Calculations on the (10-10) facet of trigonal Ni2In3 [P-3m1, no. 164] (film 11.3 angstroms in thickness) with DFT-PBEsol yield a work function of 4.47 eV.